## AlClI on Al/Cu-terminated η2-CuAl(001) (axis setting b < c < a)
rev-vdW-DF2 results
q_Bader(ads): -0.71 e
adsorption-induced work function change at a coverage of one adsorbate per 1.23 nm²: 0.22 eV
top harmonic vibrational frequency of the adsorbed species: 377 cm-1

## AlH(CH3) adsorbed on Al-terminated RuAl(100) precovered with 1.9 chd per nm², 1.61 nm² cell, chd: 1,3-cyclohexadiene
rev-vdW-DF2 results
q_Bader(ads): 0.15 e
work-function difference between the surface with and without the adsorbate: 0.07 eV
top harmonic vibrational frequency of the adsorbed species: 3002 cm-1

## Ir(MeCp) adsorbed on Ir(100)
rev-vdW-DF2 results
q_Bader(ads): 0.30 e
adsorption-induced work function change at a coverage of one adsorbate per 1.19 nm²: -1.24 eV
top harmonic vibrational frequency of the adsorbed species: 3157 cm-1

## adsorbed PH3 on the hydroxylated (001) surface of monoclinic ZrO2, with 7.5 bridging OH groups per nm², molecular adsorption, coverage 0.93 nm⁻²
r2SCAN+rVV10 results
total Bader charge summed over the adsorbate atoms, net of nuclear charge: 0.07 e
adsorbate-induced shift of the vacuum level: -0.48 eV